Formula  Space group  System  Theory  Remark  Result
PtGeTe  Pmn21  -  WC  -  atomic volume 21.3 Å3/atom
LiTiRhPb  F-43m  +0.5% uniaxial strain along [001]  PET-OMat-S (machine-learned potential)  -  total energy per atom referenced to zero strain 0.079 meV per atom; σ_uniaxial (tensile > 0) 0.332 GPa
tetragonal Ag2PSe4  I-42m  -  r2SCAN meta-GGA  -  N(E) within ~0.2 eV of EF 0.556 states/eV per atom
HfNi2Si2  I4/mmm  at 10 GPa  r2SCAN meta-GGA  -  computed band-gap energy 0.00 eV
triclinic Ta2Nb2As5P3  P1  -  rev-vdW-DF2  doubtful: it includes the strain energy of another functional's geometry  formation energy from the elements -0.57 eV/atom
WAl  P4/nmm  -  AM05  -  formation energy from the elements -0.10 eV/atom
monoclinic Ga2Al3As5  Cm  under 2 GPa  DFT (PBEsol)  -  a-axis lattice constant 13.18 Å; lattice constant b 3.976 Å; length of lattice vector c 9.732 Å; mass density 4.454 g/cm³; average nearest-neighbor distance 2.432 Å; shortest center-to-vertex distance in the As coordination polyhedron 2.429 Å
monoclinic Hg2Cd2Se3Te  Pm  +0.75% biaxial strain parallel to (100)  HSE06 hybrid DFT  -  computed Eg^dir 0.312 eV
LaGaF6  R-3  -  DFT (PBEsol)  -  average nearest-neighbor distance 1.950 Å; ⟨d⟩ from the Ga site to its 6 NNs 1.898 Å
Al4N2PSb  Pm  +1% uniaxial strain along [001]  HSE06 hybrid DFT  -  computed band-gap energy 0.00 eV
Al3PAs2  I-4m2  -1% biaxial strain in the (001) plane  PBEsol+D3  -  atomic volume 21.6 Å3/atom
monoclinic Cs2KRbAu2P2  Pm  -  DFT (PBEsol)  -  computed band-gap energy 0.72 eV